Calculated properties

one cobalt adatom on a 1×1 commensurate niobium overlayer two atomic layers thick on Ta(110) | r²SCAN+rVV10 (remark: functionals disagree on its spin; the added element's arrangement is assumed) | d(ad–Nb), shortest, most stable site 2.47 Å | perpendicular height over the clean surface's highest atom, in the most favorable site 1.75 Å | Bader charge in the most favourable adsorption site -0.52 e | abs(ms) of the adatom from Hirshfeld partitioning, lowest-energy adsorption site 1.80 μB